Computed values

We ran WC on B4AlSb3As2 (Imm2) (+0.75% uniaxial strain along [001]) and found that its density of states within about 0.2 eV of the Fermi level is 0.069 states/eV per atom.

We ran DFT-r2SCAN on MgTaPt2 (P4/mmm) and found that its density of states within about 0.2 eV of the Fermi level is 0.367 states/eV per atom, its mean Fermi velocity is 6.678 10⁵ m/s, its Drude plasma energy (mean over directions) is 5.819 eV, its Drude plasma energy (in the basal plane) is 5.605 eV, its Drude plasma energy (along c) is 6.227 eV and its resistivity times mean free path, ρλ (mean over directions) is 12.00 10⁻¹⁶ Ω m².